Calculated properties

r2SCAN run on Ca2Cu2Ag (C2/c) finished: Drude plasma frequency = 3.79 eV, Fermi-surface rms average of v_F = 5.44 ×10⁵ m/s, electrical resistivity times electron MFP = 20.1 ×10⁻¹⁶ Ω m², minimum plasma energy ħω_p = 3.67 eV, ω_p,max = 3.95 eV, electrical resistivity times electron mean free path (ρ·λ) for transport along the best axis = 18.9 ×10⁻¹⁶ Ω m²
r2SCAN+rVV10 run on C25H30Cl2FeN6O8 (P1) finished: shortest H–C distance = 1.08 Å, shortest N–C distance = 1.15 Å, nearest-neighbour C–C distance = 1.38 Å, shortest O–Cl distance = 1.44 Å, shortest N–Fe distance = 1.88 Å
r2SCAN run on Y4MgRh5 (P4/mmm) finished: mean Y Bader volume = 14.3 Å3, mean Mg Bader volume = 5.7 Å3, mean Rh Bader volume = 25.2 Å3
HSE06 run on CuCrHfS4 (P2_1/m) finished: theoretical bandgap energy = 0.00 eV
r2SCAN run on LuPb2 (I4/mmm) finished: lutetium 5d occupation number per atom = 2.0, normalized first moment of the occupied Lu 5d projected density of states about E_F = -2.30 eV, lutetium 4f occupation number per atom = 14, normalized first moment of the occupied Lu 4f projected density of states about E_F = -5.65 eV, lead 6s occupation number per atom = 1.6, normalized first moment of the occupied Pb 6s projected density of states about E_F = -8.37 eV
r2SCAN run on Fr3Al2H9 (P6_3/mmc) finished: energy separation between the two highest valence bands = 0.00 eV
r2SCAN+U run on Ba2SrFe2O6 (I4/mmm) finished: largest on-site spin moment (sphere-integrated) = 3.75 Bohr magnetons
r2SCAN+rVV10 run on BaRhBiSb (Cmcm), Mössbauer signal from 121Sb nuclei finished: Sb Mössbauer shift δ (w.r.t. InSb) = 1.11 mm/s, eQV_zz(Sb) = 7.08 mm/s, electric field gradient V_zz at Sb = -16.1 ×10²¹ V/m², η of the EFG at Sb = 0.13
r2SCAN run on FeCo4Pt5 (Pmmm) finished: absolute local spin moment on Fe including SOC = 3.32 Bohr magnetons, absolute local spin moment on Co including SOC = 2.17 Bohr magnetons, absolute local spin moment on Pt including SOC = 0.38 Bohr magnetons, total spin moment M_spin with spin–orbit coupling (SOC) = 13.23 μB per formula unit
r2SCAN run on CsPdF3 (Pm-3m) finished: electric field gradient V_zz at Cs = 0.00 ×10²¹ V/m², electric field gradient V_zz at Pd = 0.00 ×10²¹ V/m², electric field gradient V_zz at F = 15.6 ×10²¹ V/m², η of the EFG at F = 0.00
r2SCAN run on Pd5Pt7 (C2/m) finished: volume = 15.2 A^3/atom
r2SCAN run on Sr3CaNp2N6 (C2/m), Mössbauer signal from 237Np nuclei finished: Np Mössbauer shift δ (w.r.t. NpAl2) = -27 mm/s
r2SCAN run on Y2CuSn6 (Cmmm) finished: interband imaginary permittivity ε″ at 0.5 eV = 86, interband imaginary permittivity ε″ at 0.75 eV = 71, interband imaginary permittivity ε″ at 1 eV = 41, interband imaginary permittivity ε″ at 1.25 eV = 35, interband imaginary permittivity ε″ at 1.5 eV = 34, interband imaginary permittivity ε″ at 2 eV = 24
r2SCAN+rVV10 run on AgCuI2 (Pmn2_1) finished: theoretical bandgap energy = 1.44 eV
r2SCAN+rVV10 run on PtN2S2 (C2/m) finished: theoretical smallest direct band-gap energy E_g,dir = 2.12 eV, theoretical band-gap energy (incl. SOC) = 1.94 eV
r2SCAN run on Yb3Ag2Al7 (R-3m) finished: L* value = 81, colour parameter a* = 0.00, b* value = -1, CIE 1976 a,b chroma = 1
r2SCAN run on Ti2Mo2Ru (I4/mmm) finished: single-crystal elastic constant C11 = 425 GPa, single-crystal elastic constant C12 = 104 GPa, single-crystal elastic constant C13 = 124 GPa, single-crystal elastic constant C33 = 388 GPa, single-crystal elastic constant C44 = 88.0 GPa, single-crystal elastic constant C66 = 88.2 GPa
r2SCAN run on BaZnIn2Al (I-4m2) finished: shortest In–Al distance = 2.79 Å, shortest Zn–In distance = 2.79 Å, shortest Ba–In distance = 3.63 Å
r2SCAN run on Mn6RuRh (P4/mmm) finished: shear modulus μ = 73.2 GPa, Young's modulus = 184 GPa, Poisson ratio (ν) = 0.25, ρ = 7.92 g cm⁻³, bulk modulus −V(∂P/∂V) = 124 GPa, A_U = 2.0
r2SCAN+rVV10 run on Re2TeSe2S (P-1) finished: mean Re Bader volume = 14.5 Å3, mean Te Bader volume = 29.1 Å3, mean Se Bader volume = 24.8 Å3, mean S Bader volume = 21.9 Å3
r2SCAN+rVV10 run on Np2OF8 (Immm) finished: ΔH_f = -3.51 eV atom⁻¹
r2SCAN+U run on W2O2(PO4)(P2O7) (P-1) finished: single-crystal elastic constant C45 = -0.1 GPa, single-crystal elastic constant C46 = 2.1 GPa, single-crystal elastic constant C56 = 0.1 GPa
r2SCAN run on HfTaCAs (P6_3mc) finished: volume = 14.9 A^3/atom
r2SCAN+rVV10 run on InAlSb2 (I-42d) finished: in-plane (ab) electron effective mass = 0.099 m_0, m_e* along c = 0.10 m_0
r2SCAN run on Sc3RhPtGa3Ge (P-6) finished: L* value = 77, colour parameter a* = 0.00, b* value = 3, CIE 1976 a,b chroma = 3
r2SCAN+rVV10 run on Cs2PdWSe4 (Fddd) finished: electric field gradient V_zz at Se = -9.08 ×10²¹ V/m², η of the EFG at Se = 0.67
r2SCAN+U run on Zn2NiTeO6 (C2/c) finished: VBM offset between the two spin channels = 0.50 eV, conduction band edge splitting ΔE_c between spin channels = 0.08 eV
r2SCAN run on Sr2Pd3Ge4Si (P-4m2) finished: width of the hyperbolic region = 0.00 eV, average imaginary part of the interband relative permittivity (800–2500 nm) = 40
r2SCAN run on BaPdInGa (R3m) finished: theoretical bandgap energy = 0.00 eV
r2SCAN run on HfMn (Pm-3m) finished: N(E_F) with SOC = 1.40 per eV per atom, cohesive energy per atom with spin-orbit coupling (SOC) = 4.64 eV atom⁻¹
r2SCAN+rVV10 run on Tl9NpTe6 (I4/m) finished: on-site magnetic moment m_Np = 3.85 Bohr magnetons
r2SCAN+U run on Na14Mn2O9 (P-3) finished: ab-plane hole mass = 44 m_0, m*_h,∥c = 31 m_0